Simulation summary

When ordered LaZn₃Si₀.₅Ge₀.₅ (space group Amm2) is calculated with HSE06, the theoretical E_gap is 0.00 eV.